PBEsol run on NbAl2 in P6422 finished: volume = 16.6 Å³/atom
HISS run on CeFeSi2 in Cmcm finished: computed band gap = 0.00 eV
r²SCAN run on H6VO3F3 in R3m finished: onset of strong absorption (10 per μm) = 5.629 eV, reflectance at 589 nm = 4.253 %, refractive index at 589 nm = 1.520, extinction coefficient at 589 nm = 0.000, refractive index at 193 nm = 1.561, extinction coefficient at 193 nm = 0.128
PET-OMat-S (machine-learned potential) run on GeInSc in Cmcm finished: lowest optical phonon at the zone centre (negative if imaginary) = 61.19 cm⁻¹
LDA run on As5BiS2Te7 in Cm (remark: doubtful: the gap is so narrow that the bands may be inverted) finished: electron effective mass = 0.12 m_e
PBEsol run on Al4As4HgSe in R3m finished: formation energy = -0.39 eV/atom
PBEsol+D3(BJ) run on C2H6Hg in P21/c, under 1.5 GPa finished: electron effective mass = 0.81 m_e
HISS run on FePbSn in Ima2, opposite spins on successive (110) layers (remark: doubtful: this method may have relaxed the cell to another structure than the given one) finished: density of states within about 0.4 eV of the Fermi level = 0.414 states/eV per atom, largest spin moment on one atom = 3.004 μB, energy relative to the ferromagnetic start = 149.6 meV per Fe atom
r²SCAN run on ordered NbW0.5Mo0.5 in P4/mmm finished: bulk modulus = 235 GPa
r²SCAN run on copper iron disulfide in P-4m2, lattice fixed to that of CuAlS2 finished: mean distance to the nearest neighbour = 2.279 Å, mean distance from the Fe site to its 4 nearest neighbours = 2.287 Å
SevenNet-0 (machine-learned potential) run on La4Ni8AgHgSb6 in I-42m (remark: without LO-TO splitting) finished: highest zone-center phonon = 228 cm-1
CHGNet 0.3.0+D3(BJ) (machine-learned potential) run on C6H6In2I2Se4 in P-1, under 1 GPa finished: volume = 16.8 Å³/atom
r²SCAN+D3(BJ) run on S4Te2VZr2 in Cm finished: shortest distance from S to its first shell of neighbours = 2.372 Å, longest distance from S to its first shell of neighbours = 2.565 Å
PBEsol run on LiRhSbSc in F-43m finished: hole mass (harmonic mean over directions) = 0.376 m_e, shear modulus (Hill average) = 61.98 GPa, Young's modulus (Hill average) = 158.4 GPa, elastic constant C11 = 169.8 GPa, elastic constant C12 = 93.61 GPa
r²SCAN+rVV10 run on C7H3F2As in P21/m, under 2 GPa finished: electron effective mass = 2.16 m_e
r²SCAN run on Co2GeRe in Fm-3m, lattice fixed to that of MnCo2Ge finished: mean distance to the nearest neighbour = 2.462 Å, mean distance from the Re site to its 8 nearest neighbours = 2.462 Å
r²SCAN run on manganic fluoride in Pm-3m, in the ferromagnetic phase finished: computed band gap = 0.00 eV
r²SCAN+D3(BJ)-ATM run on C4H20Cl6Ir2O6 in P-1, -1.6% (001) biaxial strain finished: energy relative to the unstrained cell = 0.528 meV/atom, mean in-plane stress, positive in tension = -0.485 GPa
LDA run on AgAlCdTe3 in Cm, +1.6% (001) biaxial strain (remark: doubtful) finished: hole mass (harmonic mean over directions) = 0.144 m_e
PBEsol+DMFT run on manganous iodide in C2/m finished: largest lasting moment of a d shell in the paramagnet = 4.876 μB, largest instantaneous moment of a d shell = 4.888 μB
r²SCAN run on PtSiTa in Pnma finished: volume = 15.1 Å³/atom
PBEsol run on AuMgBi in P3m1 finished: computed band gap = 0.00 eV
PET-OMat-S+D3(BJ) (machine-learned potential) run on In2Ga5Sb7 in R3m (remark: without LO-TO splitting) finished: highest zone-center phonon = 220 cm-1
PBEsol run on PSb3Ti in Pm, +1% [010] uniaxial strain finished: volume = 23.5 Å³/atom